Calculations on Sr$_{2}$BiFeO$_{6}$ (Fm-3m) with r2SCAN+U yield an energy offset ΔE to the next same-spin valence band of 0.74 eV. With r2SCAN, we obtain for BaRu2Ga3 (Cmcm) a mean Ba Bader volume of 26.2 Å³, a mean Ru Bader volume of 20.2 Å³ and a mean Ga Bader volume of 17.1 Å³. Calculations on YZr2B6 (P6/mmm) with r2SCAN yield an yttrium 4d occupation number per atom of 2.2, a band center ε_4d − E$_{F}$ of occupied Y states of -3.22 eV, a zirconium 4d occupation number per atom of 2.9, a band center ε_4d − E$_{F}$ of occupied Zr states of -2.76 eV, a boron 2p occupation number per atom of 2.5 and a band center ε_2p − E$_{F}$ of occupied B states of -3.71 eV. Calculations on YMg$_{2}$In (P4/mmm) with r2SCAN yield a bare Drude plasma energy of 4.90 eV, a minimum unscreened plasma energy over polarizations of 4.46 eV, a first (lowest) plasmon energy of 11.99 eV, a total solar absorptance of an opaque surface of 40 %, a T$_{vis}$ of a 10 nm film of 26 % and a width of the hyperbolic region of 0.00 eV.